Simulation summary

ordered Sr2CaSn0.5Ge0.5Se4 in C2/m, applied [001]–[010] shear of +3.6%; hybrid DFT (HSE06); calculated smallest valence-to-conduction band gap at the same k-point 2.298 eV
NaZnCoH6 in P312; hybrid DFT (HSE06); calculated smallest valence-to-conduction band gap at the same k-point 3.516 eV
KNa2YCl6 in R3, under biaxial strain of +3% in the (0001) plane; hybrid DFT (HSE06); calculated smallest valence-to-conduction band gap at the same k-point 6.619 eV; E(ε) − E(0) 4.430 meV per atom; avg. in-plane stress (+ = tension) 0.900 GPa
ordered IrSnSe0.5S0.5 in Pc, under biaxial strain of +2.4% in the (010) plane; hybrid DFT (HSE06); calculated smallest valence-to-conduction band gap at the same k-point 1.271 eV; reciprocal of the direction-averaged inverse hole effective mass 0.312 m₀; E(ε) − E(0) 19.49 meV per atom; avg. in-plane stress (+ = tension) 6.478 GPa